First-principles data

NbVGaC (P-3m1) by r²SCAN → nearest-neighbour bond length d(V–C) 2.04 Å, nearest-neighbour bond length d(Nb–C) 2.17 Å, nearest-neighbour bond length d(V–Ga) 2.70 Å
RbBCl3 (Pnnm) by r2SCAN+rVV10 → dNN(B–B) 1.70 Å, nearest-neighbour bond length d(B–Cl) 1.90 Å, nearest-neighbour bond length d(Rb–Cl) 3.38 Å
Li5VO4 (P-1) by r2SCAN+U → nearest-neighbour bond length d(Li–O) 1.84 Å, nearest-neighbour bond length d(V–O) 2.01 Å
Ni5Cu2Ga (I4/mmm) by r²SCAN → nearest-neighbour bond length d(Ni–Ga) 2.47 Å, dNN(Ni–Ni) 2.47 Å, nearest-neighbour bond length d(Ni–Cu) 2.48 Å
Pd3Pt3Cu2 (Pmmm) by r²SCAN → nearest-neighbour bond length d(Pd–Cu) 2.71 Å, nearest-neighbour bond length d(Pd–Pt) 2.71 Å, dNN(Pt–Pt) 2.72 Å
CaBe13 (Fm-3c) by r²SCAN → dNN(Be–Be) 2.14 Å, nearest-neighbour bond length d(Ca–Be) 3.02 Å
Rb3UNp3Se8 (R-3m) by r2SCAN+rVV10 → nearest-neighbour bond length d(U–Se) 2.89 Å, nearest-neighbour bond length d(Np–Se) 2.92 Å, nearest-neighbour bond length d(Rb–Se) 3.43 Å
Ti2Mn2RhIrAl2 (P-4m2) by r²SCAN → nearest-neighbour bond length d(Ti–Ir) 2.57 Å, nearest-neighbour bond length d(Ti–Mn) 2.57 Å, nearest-neighbour bond length d(Mn–Al) 2.59 Å, nearest-neighbour bond length d(Rh–Al) 2.65 Å
KLiSb2Se4 (Cmcm) by r2SCAN+rVV10 → nearest-neighbour bond length d(Li–Se) 2.44 Å, nearest-neighbour bond length d(Sb–Se) 2.85 Å, nearest-neighbour bond length d(K–Se) 3.21 Å
NiPdGe (P-62m) by r²SCAN → nearest-neighbour bond length d(Ni–Ge) 2.37 Å, nearest-neighbour bond length d(Pd–Ge) 2.51 Å
KTlFe2I8 (C2/m) by r2SCAN+U+rVV10 → nearest-neighbour bond length d(Fe–I) 2.54 Å, nearest-neighbour bond length d(Tl–I) 3.49 Å, nearest-neighbour bond length d(K–I) 3.55 Å
Sc2InGa (Pmma) by r²SCAN → nearest-neighbour bond length d(Sc–Ga) 2.86 Å, nearest-neighbour bond length d(Sc–In) 3.01 Å
Y2Ni (C2/m) by r²SCAN → dNN(Ni–Ni) 2.72 Å, nearest-neighbour bond length d(Y–Ni) 2.79 Å
KRaPS4 (Pnma) by r2SCAN+rVV10 → nearest-neighbour bond length d(P–S) 2.04 Å, nearest-neighbour bond length d(Ra–S) 3.20 Å, nearest-neighbour bond length d(K–S) 3.41 Å
Sr6Ca2CoFe7O24 (Cmm2) by r2SCAN+U → nearest-neighbour bond length d(Co–O) 1.81 Å, nearest-neighbour bond length d(Fe–O) 1.86 Å, nearest-neighbour bond length d(Ca–O) 2.64 Å, nearest-neighbour bond length d(Sr–O) 2.69 Å
TaV2C2 (R-3m) by r²SCAN → nearest-neighbour bond length d(V–C) 2.02 Å, nearest-neighbour bond length d(Ta–C) 2.22 Å
Ca2SI2 (R-3m) by r2SCAN+rVV10 → nearest-neighbour bond length d(Ca–S) 2.91 Å, nearest-neighbour bond length d(Ca–I) 3.08 Å
K2BiCrSe4 (P2/m) by r2SCAN+rVV10 → nearest-neighbour bond length d(Cr–Se) 2.62 Å, nearest-neighbour bond length d(Bi–Se) 2.90 Å, nearest-neighbour bond length d(K–Se) 3.15 Å
C11H8BrN3O3 (P21) by r2SCAN+rVV10 → nearest-neighbour bond length d(C–Br) 1.89 Å
La2PtZn2 (C2/m) by r²SCAN → dNN(Zn–Zn) 2.50 Å, nearest-neighbour bond length d(Pt–Zn) 2.59 Å, nearest-neighbour bond length d(La–Pt) 3.04 Å
Y4RhSnGe4 (C2/m) by r²SCAN → nearest-neighbour bond length d(Rh–Ge) 2.46 Å, dNN(Ge–Ge) 2.63 Å, nearest-neighbour bond length d(Sn–Ge) 2.87 Å, nearest-neighbour bond length d(Y–Ge) 2.92 Å
PbHF3 (P21/m) by r²SCAN → nearest-neighbour bond length d(H–F) 1.04 Å, nearest-neighbour bond length d(Pb–F) 2.50 Å
Mg2IrGe (P63/mmc) by r²SCAN → nearest-neighbour bond length d(Ir–Ge) 2.47 Å, dNN(Mg–Mg) 2.85 Å
K2AgI3 (Pnma) by r2SCAN+rVV10 → nearest-neighbour bond length d(Ag–I) 2.83 Å, nearest-neighbour bond length d(K–I) 3.45 Å
Li2PuBr6 (P-31m) by r2SCAN+rVV10 → nearest-neighbour bond length d(Li–Br) 2.74 Å, nearest-neighbour bond length d(Pu–Br) 2.76 Å
Ag13Sb2 (P-1) by r²SCAN → dNN(Ag–Ag) 2.85 Å, nearest-neighbour bond length d(Ag–Sb) 2.93 Å
Cs2YThS4 (P2/m) by r2SCAN+rVV10 → nearest-neighbour bond length d(Y–S) 2.79 Å, nearest-neighbour bond length d(Th–S) 2.81 Å, nearest-neighbour bond length d(Cs–S) 3.43 Å
CaBiNiO5 (P21/c) by r2SCAN+U → nearest-neighbour bond length d(Ni–O) 1.83 Å, nearest-neighbour bond length d(Bi–O) 2.07 Å, nearest-neighbour bond length d(Ca–O) 2.22 Å
AgInSiSe4 (I-4) by r2SCAN+rVV10 → nearest-neighbour bond length d(Si–Se) 2.28 Å, nearest-neighbour bond length d(In–Se) 2.60 Å, nearest-neighbour bond length d(Ag–Se) 2.63 Å
BaInGe2 (Pnma) by r²SCAN → dNN(Ge–Ge) 2.53 Å, nearest-neighbour bond length d(In–Ge) 2.76 Å, nearest-neighbour bond length d(Ba–Ge) 3.41 Å
Ta2AuAl (Pmmm) by r²SCAN → dNN(Ta–Ta) 2.70 Å, nearest-neighbour bond length d(Au–Al) 2.78 Å
V3SeI7 (P1) by r2SCAN+U+rVV10 → nearest-neighbour bond length d(V–Se) 2.44 Å, nearest-neighbour bond length d(V–I) 2.73 Å